First-principles data

According to PET-MAD-S 1.6 (machine-learned potential), RuCS [Pmn21, #31] ((100)-plane biaxial strain: -1.2%) has an energy relative to the unstrained structure of 6.002 meV per atom and an average in-plane stress (tensile positive) of -7.023 GPa.
According to SevenNet-0 (machine-learned potential), HfWO5 [Pm] (-0.75% biaxial strain in the (100) plane) has an energy relative to the unstrained structure of 0.786 meV per atom and an average in-plane stress (tensile positive) of -1.240 GPa.
According to DFT-PBE, TiGeSi2N4O2 [P1, #1] (-1% axial strain in the [010] direction) (remark: doubtful) has a harmonic average of the effective mass of holes over crystal directions of 2.949 mₑ.
At the DFT-PBEsol level, SnGaCo2 [P4/mmm, #123] (pressurized to 6 GPa) (remark: doubtful: the average over energy may be far from the value at the Fermi level itself, and can even change the other way) shows an electronic density of states near the Fermi level (within about 0.2 eV) of 0.474 states/eV per atom and a spin polarization ratio near the Fermi energy of 14.63 %.
According to WC, Sb [Pm-3m] has an electronic density of states near the Fermi level (within about 0.2 eV) of 0.478 states/eV per atom and a ⟨vF⟩ of 16.25 10⁵ m/s.
According to EAM (force field), Ni4AgCo5 [P3m1, #156] has a shear modulus (VRH average) of 56.95 GPa, a Young's modulus (Voigt–Reuss–Hill average) of 152.2 GPa, an elastic stiffness coefficient c11 of 242.8 GPa, an elastic stiffness coefficient c12 of 132.9 GPa, an elastic stiffness coefficient c13 of 93.91 GPa and an elastic stiffness coefficient c33 of 267.1 GPa.
At the RPBE level, CdCu2SiSe4 [I-4, #82] shows a theoretical Eg of 0.77 eV.
At the DFT (LDA) level, Ag3LiH4F8 [R-3m, #166] (pressurized to 6 GPa) (remark: doubtful) shows a harmonic average of the effective mass of holes over crystal directions of 7.516 mₑ.
At the DFT-PBE level, ordered Sc0.5In0.5N [R-3m, #166] (+1.5% [0001] uniaxial strain, lateral dimensions fixed) shows a softest optical mode frequency at q = 0 (negative if unstable) of 115.3 cm^-1 and a one-third of the trace of the high-frequency dielectric tensor of 9.381.
At the DFT-PBE level, CrDyBa3S6 [R-3c, #167] shows a lattice constant a of 12.01 angstrom and a c-axis lattice parameter of 13.54 angstrom.
At the PET-OMat-S+D3(BJ) (machine-learned potential) level, ordered MoSe1.5Te0.5 [P-3m1, #164] (24% unlike-species pairs, P-3m1 ordering) shows an E_form of -0.56 eV per atom.
According to DFT-PBEsol, Ti3Hg [Pm-3m] has an electronic density of states near the Fermi level (within about 0.2 eV) of 1.230 states/eV per atom, a ⟨vF⟩ of 2.223 10⁵ m/s, a shear modulus (VRH average) of 54.37 GPa, a Young's modulus (Voigt–Reuss–Hill average) of 143.0 GPa, an elastic stiffness coefficient c11 of 180.7 GPa and an elastic stiffness coefficient c12 of 102.9 GPa.
At the DFT-PBEsol level, WMoC [P3m1] (-4.5% uniaxial strain along [1-100]) shows an electronic density of states near the Fermi level (within about 0.2 eV) of 0.497 states/eV per atom, a ⟨vF⟩ of 6.585 10⁵ m/s, an energy relative to the unstrained structure of 35.15 meV per atom and a uniaxial stress σ (positive in tension) of -18.98 GPa.
At the DFT-PBE level, NiZrSb [Pnma, #62] shows an E_form of -0.64 eV per atom.
Experimentally, unstrained LaAs (rock salt, Fm-3m) has a = 6.14 Å. According to DFT-PBEsol, rocksalt LaAs [Fm-3m, #225] (+1% axial strain in the [111] direction) has a lattice constant a of 6.118 angstrom, a crystal density of 6.204 g cm⁻³, a mean nearest-neighbour distance of 3.059 angstrom, a shortest La–neighbor distance in the first coordination shell of 3.059 angstrom, a longest La–neighbour distance in the first coordination sphere of 3.059 angstrom and a ⟨ε⊥⟩ of -0.320 %.
According to DFT (LDA), InBi3S3Se3 [R3m, #160] ((001)-plane biaxial strain: -2%) (remark: doubtful) has a conduction-band effective mass of 0.16 mₑ.
At the PET-OMAD-S+D3(BJ) (machine-learned potential) level, ordered Sn1.5Ge1.5N4 [P-6, #174] shows a bulk elastic modulus of 99 GPa.
According to DFT-PBE, KNaNiF4 [Fmm2] (at 7.5 GPa) has an average volume per atom of 13.0 Å^3/atom.
At the DFT (LDA) level, Nb2TaC3 [P-3m1, #164] shows an electronic density of states near the Fermi level (within about 0.2 eV) of 0.342 states/eV per atom.
According to MACE-MPA-0 (machine-learned potential), Zn3Ge2 [P4/mbm, #127] has a softest optical mode frequency at q = 0 (negative if unstable) of -45.78 cm^-1.
According to rev-vdW-DF2, Pt2Y2PSb [R3m, #160] has an average volume per atom of 22.5 Å^3/atom.
At the DFT-PBE level, rocksalt CdO (pressurized to 3 GPa) (remark: doubtful) shows an electronic density of states near the Fermi level (within about 0.2 eV) of 0.042 states/eV per atom.
At the PET-OMAD-S (machine-learned potential) level, PbGe2 [P-3m1, #164] shows an elastic stiffness coefficient c44 of 17.90 GPa, a νH of 0.308, a polycrystalline P-wave velocity of 3.265 km/s, a transverse elastic wave velocity in the polycrystal of 1.718 km/s and a Debye temperature ΘD from the average sound velocity of 187.1 K.
At the DFT-PBE level, Ti2ZrPb3O9 [P4mm, #99] (+2% axial strain in the [110] direction) shows a theoretical Eg of 1.84 eV.